Crystal  System  Functional  Remark  ⟨ΔEB⟩ of As 3d (initial state, zero at the mean line inside the GaAs) [eV]  Lower end of the range of initial-state As 3d binding energy shifts from the average line inside the GaAs [eV]  Maximum arsenic 3d binding-energy shift neglecting final-state relaxation, relative to the GaAs-interior mean [eV]
pseudomorphic AlAs/GaAs(001)  model's 40 As atoms bonded to four Al in the AlAs in a stack  PBEsol on HSE06 geometries  atoms' shifts narrowly missed their lab check; one small model of the interface; includes this model's interface dipole  -0.34  -0.35  -0.33
pseudomorphic Al0.25Ga0.75As/GaAs(001)  model's 48 As atoms bonded to four Ga in the GaAs in a stack  PBEsol on HSE06 geometries  atoms' shifts narrowly missed their lab check; one small model of the interface; the alloy is an ordered stand-in  0.00  0.00  0.00